Simulation summary

Q: What does r²SCAN give for Al2CuNdLa2O9 [#15] (remark: 4f moments left out)?
A: The maximum local magnetic moment is 0.82 μB, the magnetization is 0.00 T and the lowest energy among non-FM spin configurations, referenced to FM is -165 meV per magnetic atom.

Task: estimate the r²SCAN+rVV10 result for Zn2TlLiO4 [#31].
Answer: shear modulus 29 GPa and tensile modulus 80 GPa